GeC₄Si₃ (space group P3m1) by DFT (PBE) → mixing enthalpy with respect to P3m1 Ge₅Si₃ and P3m1 C₅Si₃ -142.8 meV per atom